CoGaS (Pmn21), in the unit cell of IrGaS; r²SCAN; lowest q = 0 optical phonon frequency ν_opt (minus sign if imaginary) 67.02 cm^-1
NiPtPd8Bi2 (C2/m), pressure: 4.5 GPa; r²SCAN; lowest q = 0 optical phonon frequency ν_opt (minus sign if imaginary) 72.04 cm^-1
BaSr3Hf4O12 (P4/mmm); r²SCAN; lowest q = 0 optical phonon frequency ν_opt (minus sign if imaginary) 16.73 cm^-1; average high-frequency dielectric constant 4.133; directionally averaged long-wavelength refractive index 2.033; ne − no 0.000
BaNiCu2 (R3m); PBEsol; lowest q = 0 optical phonon frequency ν_opt (minus sign if imaginary) 44.83 cm^-1
fct CoPt, uniaxial strain ε = +1% along [001]; r²SCAN; lowest q = 0 optical phonon frequency ν_opt (minus sign if imaginary) 152.6 cm^-1
HfPdCuIn (F-43m), +4.5% (110) biaxial strain, out-of-plane dimension fixed; SevenNet-l3i5 (machine-learned potential); lowest q = 0 optical phonon frequency ν_opt (minus sign if imaginary) 40.16 cm^-1
Ga4PSb3 (Cm), -2.4% biaxial strain in the (001) plane; CHGNet 0.3.0 (machine-learned potential); lowest q = 0 optical phonon frequency ν_opt (minus sign if imaginary) 29.23 cm^-1
Ti2PtS4Se2 (P3m1); rVV10; lowest q = 0 optical phonon frequency ν_opt (minus sign if imaginary) 25.10 cm^-1